[HSE06 hybrid DFT] Nb3GaN (space group Cmcm), -1.6% (001) biaxial strain: computed band gap = 0.00 eV
[HSE12s+SOC] CaAu5Si2 (space group Immm), [010] axis strained uniaxially by +0.5%: computed band gap = 0.00 eV